{"compound": "trigonal Ge₃S₂Se₄", "space_group": "P3̄m1, No. 164", "method": "DFT-r2SCAN", "remark": "doubtful: it includes the strain energy of another functional's geometry", "ΔHf [eV per atom]": -0.18}
{"compound": "BeCd3Te4", "space_group": "I-42m", "method": "DFT-r2SCAN", "ΔHf [eV per atom]": -0.52}
{"compound": "monoclinic Br₂CaI₄Th", "space_group": "C2, No. 5", "method": "r2SCAN+D3(BJ)", "ΔHf [eV per atom]": -1.97}
{"compound": "MnRhPtIn", "space_group": "F-43m", "method": "DFT-HSE06", "ΔHf [eV per atom]": -0.73}
{"compound": "tetragonal PdPtRhTa", "space_group": "I4̄m2, No. 119", "method": "DFT-r2SCAN", "ΔHf [eV per atom]": -0.63}
{"compound": "tetragonal In₂N₄SnZn", "space_group": "I4̄, No. 82", "method": "MACE-MPA-0+D3(BJ) (machine-learned potential)", "ΔHf [eV per atom]": -0.05}
{"compound": "trigonal Cd₂SSe₂Zn", "space_group": "P3m1, No. 156", "method": "TM", "remark": "doubtful: it includes the strain energy of another functional's geometry", "ΔHf [eV per atom]": -0.55}
{"compound": "rhombohedral MgSnO₃ (magnesium metastannate)", "space_group": "R3c, No. 161", "method": "DFT-r2SCAN", "ΔHf [eV per atom]": -2.31}
{"compound": "cubic AlCNb₃", "space_group": "Pm3̄m, No. 221", "method": "DFT-HSE06", "remark": "doubtful: it includes the strain energy of another functional's geometry", "ΔHf [eV per atom]": -0.28}
{"compound": "orthorhombic AgB₂Ti₂", "space_group": "Cmmm, No. 65", "method": "PET-OMAD-S (machine-learned potential)", "ΔHf [eV per atom]": -0.65}
{"compound": "orthorhombic Ba₂O₃Zn", "space_group": "Cmc2₁, No. 36", "method": "rSCAN", "remark": "doubtful: it includes the strain energy of another functional's geometry", "ΔHf [eV per atom]": -2.43}
{"compound": "Sc3Si", "space_group": "Pm-3m", "method": "DFT (LDA)", "ΔHf [eV per atom]": -0.44}
{"compound": "orthorhombic ordered In₀.₈Al₀.₂P", "space_group": "Imm2, No. 44", "method": "r2SCAN+D3(BJ)", "ΔHf [eV per atom]": -0.43}
{"compound": "tetragonal Al₄GaPdSc", "space_group": "P4/mmm, No. 123", "method": "DFT-PBEsol", "ΔHf [eV per atom]": -0.54}
{"compound": "cubic NaPSr", "space_group": "F4̄3m, No. 216", "method": "optB88-vdW", "ΔHf [eV per atom]": -0.96}
{"compound": "orthorhombic Ge₃Se", "space_group": "Cmcm, No. 63", "method": "DFT-HSE06", "ΔHf [eV per atom]": 0.30}